Crystal & Space group & Case & Method & Remark & Result & observed \\
\hline
ordered CdSe0.125S0.375Te0.5 & Pm & under 4 GPa & hybrid DFT (HSE06) & - & volume 28.5 Å³ per atom & - \\
NaNbTe2 & P-6m2 & - & vdW-DF-cx & - & bulk modulus 51 GPa & - \\
Cu3Ag & I4/mmm & at the lattice parameters of Cu3In & DFT-PBEsol & doubtful & mean Fermi velocity 10.83 10⁵ m/s & - \\
BaSc2FeO6 & R-3 & - & DFT (r2SCAN) & - & largest spin moment on one atom 1.865 μB & - \\
AgSc4AlSe8 & P-42m & -1.2% [100] uniaxial strain & hybrid DFT (HSE06) & - & volume 29.4 Å³ per atom & - \\
C2Cl4 & P2_1/c & under 2 GPa & r2SCAN+D3(BJ) & doubtful: two programs disagree under rev-vdW-DF2 & mean electron mass 2.11 electron masses & - \\
hexagonal zinc indium sulfide & P-3m1 & - & rev-vdW-DF2 & doubtful: the gap is so narrow that the bands may be inverted & hole mass (harmonic mean over directions) 2.167 m_e & - \\
Al2SbBi & P-4m2 & - & LC-ωPBE & - & calculated band gap 5.06 eV & - \\
LaCuCdAs2 & P3m1 & - & PET-OMAD-S (machine-learned potential) & - & shear modulus (Hill average) 12.61 GPa; Young's modulus (Hill average) 35.16 GPa; elastic constant C11 116.8 GPa; elastic constant C12 42.13 GPa; elastic constant C13 37.41 GPa; elastic constant C33 60.52 GPa & - \\
CuNbS3 & C2/m & - & MACE-MPA-0 (machine-learned potential) & without LO-TO splitting & top optical phonon 411 cm⁻¹ & - \\
wurtzite germanium carbide & P6_3mc & - & PET-OMat-S (machine-learned potential) & - & volume 12.2 Å³ per atom & - \\
LaCsSe2 & R-3m & - & DFT-PBEsol & - & bulk modulus 34 GPa & - \\
BaCaHgP2 & P1 & P1 order with 50% unlike pairs & DFT (LDA) & doubtful: it includes the strain energy of another functional's geometry & energy of formation -0.95 eV per atom & - \\
Mg7MnO8 & P4/mmm & +0.5% [110] uniaxial strain & DFT (r2SCAN) & - & volume 9.5 Å³ per atom & - \\
Y4SnPTe2 & Imma & C2/m order with 46% unlike pairs & r2SCAN+SOC & - & density of states within about 0.4 eV of the Fermi level 0.303 states/eV per atom & - \\
CeAl & Cmcm & - & DFT-PBEsol & - & density 6.444 g/cm³; mean distance to the nearest neighbour 2.884 Å; lattice constant a 3.185 Å; lattice constant b 12.03 Å; lattice constant c 4.497 Å & CeAl (CeAl type, Cmcm): density = 5.43 g/cm³ (from lattice constants) \\
ordered W0.5Mo0.5S0.5Se1.5 & Pm & - & PBE0@PBE & - & calculated smallest direct gap 2.409 eV & - \\
Fe6Al2O & Fm-3m & 120° spin configuration & AM05 & - & net moment 0.00 μB per atom & - \\
C6H9N3Se2 & P2_1 & - & optB88-vdW & - & hole mass (harmonic mean over directions) 1.920 m_e & - \\
ordered Mg0.5Zn0.5NbPt2 & R-3m & - & MS-PBEl & doubtful: it includes the strain energy of another functional's geometry & energy of formation -0.56 eV per atom & - \\
YScTl2Se4 & P2/m & - & PET-OMAD-S (machine-learned potential) & - & shear modulus (Hill average) 24.57 GPa; Young's modulus (Hill average) 62.44 GPa; Poisson's ratio (Hill average) 0.271; longitudinal speed of sound in a polycrystal 3.401 km/s; transverse speed of sound in a polycrystal 1.907 km/s; elastic Debye temperature 212.3 K & - \\
Co2Pd2Pt & I4mm & at the lattice parameters of Co2Pd2Ni & DFT (r2SCAN) & - & net moment 0.93 μB per atom & - \\
Sc3ZnO & Cmcm & - & vdW-DF2 & doubtful: it includes the strain energy of another functional's geometry & energy of formation -1.47 eV per atom & - \\
AgAuCaO2 & C2/c & - & DFT (r2SCAN) & - & density 7.310 g/cm³; mean distance to the nearest neighbour 2.097 Å; lattice constant a 8.621 Å; lattice constant b 8.377 Å; lattice constant c 6.323 Å; β of the conventional cell 131.4 ° & - \\
GdZnGa & P6_3/mmc & - & PBEsol+SOC & - & calculated band gap 0.00 eV & - \\
MnNi10 & C2/m & - & DFT-PBEsol & - & density of states within about 0.4 eV of the Fermi level 1.438 states/eV per atom; spin polarisation near the Fermi level -39.38 %; largest spin moment on one atom 3.031 μB & - \\
TlAlW2O8 & P-3m1 & - & DFT-PBEsol & - & elastic Debye temperature 270.5 K & - \\
1T-zirconium ditelluride & - & uniaxial strain ∥ [1-100]: +1.6%, transverse dimensions constant & HSE06+D3(BJ) & - & calculated band gap 0.00 eV & - \\
NbMoB & Cmcm & - & PET-OMat-S (machine-learned potential) & without LO-TO splitting & top optical phonon 594 cm⁻¹ & - \\
C4H5BrClN3 & P-1 & under 1 GPa & r2SCAN+D3(BJ) & doubtful & hole mass (harmonic mean over directions) 1.439 m_e & - \\
LiBa4Bi3O12 & Im-3m & - & DFT-PBEsol & - & energy of formation -1.91 eV per atom & - \\
Be2CuInTe4 & I-42m & - & DFT-PBEsol & - & elastic constant C13 43.02 GPa; elastic constant C33 81.62 GPa; elastic constant C44 36.66 GPa; Poisson's ratio (Hill average) 0.285; longitudinal speed of sound in a polycrystal 4.030 km/s; transverse speed of sound in a polycrystal 2.211 km/s & - \\